TiFePd4 in Cmmm
functional: GGA-PBEsol
mean density of states in a window of roughly ±0.4 eV centred on E_F: 0.765 states/eV per atom
spin polarisation in the vicinity of the Fermi level: -42.28 %
max. atomic spin moment m_s: 2.644 μB

Ag4Zn3 in P6/mmm, #191
functional: GGA-PBEsol
mean density of states in a window of roughly ±0.4 eV centred on E_F: 0.321 states/eV per atom

BaGa6Zn2 in P4/mmm, #123, neutral missing zinc atom (VZn), 36 atoms per supercell
functional: r²SCAN
mean density of states in a window of roughly ±0.4 eV centred on E_F: 0.348 states/eV per atom

CoSn2 (cobalt distannide) in I4/mcm, #140, gold substituting for cobalt (AuCo), 1 in every 8 substituted
functional: GGA-PBEsol
mean density of states in a window of roughly ±0.4 eV centred on E_F: 0.518 states/eV per atom

Cu8Pt2Rh in C2/m, #12
functional: r2SCAN+rVV10
mean density of states in a window of roughly ±0.4 eV centred on E_F: 0.522 states/eV per atom

LaPd7 in Fm-3m, #225, yttrium substituting for lanthanum (YLa), 1 in every 4 substituted
functional: LDA
mean density of states in a window of roughly ±0.4 eV centred on E_F: 1.111 states/eV per atom

Al6Ta3W2 in Cmmm, #65
functional: GGA-PBEsol
mean density of states in a window of roughly ±0.4 eV centred on E_F: 0.487 states/eV per atom

N5Nb4 in I4/m, #87, tin substituting for niobium (SnNb), 1 in every 16 substituted
functional: r2SCAN+SOC
mean density of states in a window of roughly ±0.4 eV centred on E_F: 0.202 states/eV per atom

L12 triiron aluminide
functional: r2SCAN+rVV10
mean density of states in a window of roughly ±0.4 eV centred on E_F: 0.434 states/eV per atom
spin polarisation in the vicinity of the Fermi level: -46.33 %
max. atomic spin moment m_s: 2.561 μB
experiment: Fe3Al (bcc, CsCl superlattice): ordered moment 1.46 μB (for Fe, Fe I site)

Ga3Zr5 in P63/mcm, #193, aluminum substituting for gallium (AlGa), doped with 16.7% aluminum
functional: HSE
mean density of states in a window of roughly ±0.4 eV centred on E_F: 0.656 states/eV per atom

BHf2Ir6 in Fm-3m, #225
functional: WC
mean density of states in a window of roughly ±0.4 eV centred on E_F: 0.370 states/eV per atom

La2FeGa10 in Fmmm
functional: GGA-PBEsol
remark: not the ground state
mean density of states in a window of roughly ±0.4 eV centred on E_F: 0.443 states/eV per atom
spin polarisation in the vicinity of the Fermi level: -36.73 %
max. atomic spin moment m_s: 1.098 μB

Co4Fe2GaIn in P4/mmm, #123
functional: r2SCAN+SOC
mean density of states in a window of roughly ±0.4 eV centred on E_F: 0.579 states/eV per atom
max. atomic spin moment m_s: 3.030 μB
magnitude of the largest atomic orbital magnetic moment: 0.050 μB

beta1-AlCu3 in Fm-3m, #225, gallium substituting for aluminum (GaAl), 1 in every 8 substituted
functional: HSE
mean density of states in a window of roughly ±0.4 eV centred on E_F: 0.226 states/eV per atom

Cu2MgY in Fm-3m, #225, scandium substituting for yttrium (ScY), 1 in every 8 substituted
functional: r2SCAN+SOC
mean density of states in a window of roughly ±0.4 eV centred on E_F: 0.621 states/eV per atom

La6AlBi in P4/mmm, In substituting for Al, 1 in 4
functional: GGA-PBEsol
mean density of states in a window of roughly ±0.4 eV centred on E_F: 1.199 states/eV per atom

CuPt3Y2 in P63/mmc, #194
functional: optB88-vdW
mean density of states in a window of roughly ±0.4 eV centred on E_F: 0.428 states/eV per atom

NbTe4W in P-3m1, #164, indium substituting for tungsten (InW), 1 in every 6 substituted
functional: rVV10
mean density of states in a window of roughly ±0.4 eV centred on E_F: 0.700 states/eV per atom

Ti6ZnBi in P-6m2, Pb substituting for Bi, 1 in 6
functional: r²SCAN
remark: doubtful: the average over energy may be far from the value at the Fermi level itself, and can even change the other way
mean density of states in a window of roughly ±0.4 eV centred on E_F: 1.080 states/eV per atom

Sn2Ag3AuIn2Bi2 in P3m1
functional: HSE
mean density of states in a window of roughly ±0.4 eV centred on E_F: 0.335 states/eV per atom

Ba2Ga5SnSr3 in P-6m2, #187
functional: HSE
remark: doubtful
mean density of states in a window of roughly ±0.4 eV centred on E_F: 0.235 states/eV per atom

Sc2BiTe in C2/m
functional: r2SCAN+SOC
mean density of states in a window of roughly ±0.4 eV centred on E_F: 0.604 states/eV per atom

MoP3TaW in R3, #146, titanium substituting for tantalum (TiTa), 1 in every 4 substituted
functional: r²SCAN
mean density of states in a window of roughly ±0.4 eV centred on E_F: 0.444 states/eV per atom

In3Al2N3As2 in Cm
functional: vdW-DF-cx
mean density of states in a window of roughly ±0.4 eV centred on E_F: 0.061 states/eV per atom